DFT results

With r²SCAN, we obtain for trigonal CoNi2CuGa6 (01-11) [P3m1] (spin polarization neglected) a surface energy of 1.38 J m-2. With r2SCAN+rVV10, we obtain for trigonal Ca4Cd2As2Se3 (01-12) [P-3m1] a surface energy of 0.73 J m-2. Calculations on the (11-20) surface of Sc2Ga4O9 [P-3c1] with r²SCAN yield a surface energy of 1.14 J m-2. With r2SCAN+rVV10, we obtain for tetragonal Cs8PdI6 (203) [P4/mmm] (remark: may be polar) a surface energy of 0.23 J m-2. With r²SCAN, we obtain for the (101) surface of Mn2Cu2In3 [Pnma] a surface energy of 0.96 J m-2. With r²SCAN, we obtain for monoclinic MoAlSi (131) [C2] a surface energy of 2.11 J m-2. With r²SCAN, we obtain for LiNbO3-type magnesium metagermanate (11-26) a surface energy of 1.44 J m-2. With r2SCAN+rVV10, we obtain for orthorhombic Cs2Sr3Ti4O11F2 (010) [Amm2] a surface energy of 1.02 J m-2. Calculations on triclinic Ag5Au2In5(SO4)12 (010) [P-1] with r²SCAN (remark: perhaps lowered by a distortion) yield a surface energy of 0.57 J m-2. Calculations on the (1-20) surface of MnPdAu [P1] with r²SCAN yield a surface energy of 1.29 J m-2. Calculations on trigonal Ra2P2S6 (10-10) [P31m] with r2SCAN+rVV10 yield a surface energy of 0.62 J m-2. With r²SCAN, we obtain for hexagonal W3PtC2 (10-11) [P-6m2] a surface energy of 3.20 J m-2.